α-quartz silicon dioxide (P3_221), (F_O + Al_Si) complex, charge -1, spin 1/2, about C1 symmetry, nucleus: F with 1 Al at 1.76 Å, part of the defect, 2.08 Å from the atom with the most spin by r2SCAN on HSE06 geometries (remark: this charge is never the stable one; in a test radical the isotropic part was over 25% off the all-electron value) -> isotropic ¹⁹F hyperfine coupling constant 998 MHz, anisotropic ¹⁹F hyperfine constant b (A∥ = a + 2b) 215 MHz
baddeleyite-type hafnium dioxide, (F_i + F_O) complex, charge -1, spin 1/2, on the O site with 3 Hf at a mean 2.08 Å, about C1 symmetry, nucleus: F with 3 Hf at 2.18 to 2.30 Å, 1 F at 2.23 Å and 1 O at 2.39 Å, part of the defect, 2.3 Å from the atom with the most spin by DFT-HSE06 (remark: in a test radical the isotropic part was over 25% off the all-electron value) -> isotropic ¹⁹F hyperfine coupling constant 5.44 MHz, anisotropic ¹⁹F hyperfine constant b (A∥ = a + 2b) 4.91 MHz